Crystal  Space group  Method  ΔEf [eV per atom]
La₂PdRh₂Si₃  Amm2, No. 38  r2SCAN  -1.10
Au₃Pd₇Zn₂  Fmmm, No. 69  r2SCAN  -0.26
KO₅VZr  C2/c, No. 15  r2SCAN  -2.96
Pt₅Sc₄Sr  P4/mmm, No. 123  r2SCAN  -1.22
Cl₆HgSr  P1̄, No. 2  r2SCAN+rVV10  -1.37
Cu₂NiPd₃  Cmmm, No. 65  r2SCAN  -0.07
Bi₂CaO₄  Pnma, No. 62  r2SCAN  -1.76
CuSbV  P4/nmm, No. 129  r2SCAN  -0.14
InPoSn  R3̄m, No. 166  r2SCAN+rVV10  -0.19
GeMnOS  P4/nmm, No. 129  r2SCAN  -0.94
Ag4Zn6F19  C2  r2SCAN  -2.02
H₆Ni₂Pa  P6/mmm, No. 191  r2SCAN  -0.30